Crystal  Space group  Case  Theory  Remark  Result
alpha-Al2O3  R-3c  Fe on Al's site  HSE06  -  nearest-neighbor Fe-O distance (charge state -1) 1.94 Å; displacement of Fe from the lattice site in charge state -1 0.12 Å; nearest-neighbor Fe-O distance (charge state -2) 2.01 Å; displacement of Fe from the lattice site in charge state -2 0.23 Å
zinc indium gallium oxide ZnInGaO4  R3m  point defect Fe_In  r2SCAN  this charge state isn't settled  nearest-neighbor Fe-O distance (charge state +2) 1.90 Å; displacement of Fe from the lattice site in charge state +2 0.01 Å; nearest-neighbor Fe-O distance (charge state +1) 1.90 Å; displacement of Fe from the lattice site in charge state +1 0.02 Å; nearest-neighbor Fe-O distance (charge state 0) 2.04 Å; displacement of Fe from the lattice site in charge state 0 0.03 Å